rocksalt MgO with 2 Mg replaced by Cd in a supercell of 16 formula units, one quasi-random cell, stress-free, space group Fmmm
functional: r2SCAN+rVV10
remark: not checked against measurements
effective coordination number of Mg: 5.9
largest displacement of Mg from its ideal site: 0.05 Å
largest displacement of O from its ideal site: 0.17 Å

polar orthorhombic HfO₂ doped with 3.12% Mg (cation-site basis) with both compensating (1.56%) and uncompensated (1.56%) vacancies on the O sites, relaxed lattice parameters and positions (zero stress), one Hf₃₁MgO₆₂ SQS, no configurational averaging
functional: r2SCAN+rVV10
effective coordination number of Mg: 5.6
mean bond length of Mg: 2.106 Å
effective coordination number of Hf: 6.6
mean bond length of Hf: 2.126 Å
effective coordination number of O: 3.4
mean bond length of O: 2.125 Å